{"compound": "triclinic CdO11P4", "space_group": "P-1", "method": "r2SCAN+rVV10", "B0 [GPa]": 32}
{"compound": "tetragonal Cu4MnTe4", "space_group": "I-42m", "method": "r2SCAN+U", "magnetization M [Bohr magnetons per atom]": 0.5}
{"compound": "triclinic CN4O2Rb", "space_group": "P-1", "method": "a calculation of effective masses (r2SCAN on HSE06's structure, without spin-orbit coupling)", "remark": "or more", "electron effective mass in the heaviest direction [m0]": 50, "hole effective mass in the heaviest direction [m0]": 50}
{"compound": "hexagonal CoTe", "space_group": "P63/mmc", "method": "r2SCAN+rVV10, for the best-conducting or the mean polarisation", "remark": "above a zero of ε1 at 0.25 eV that is too damped to count", "energy of the first plasmon for the polarisation of highest conductivity or averaged over polarisations [eV]": 19.50}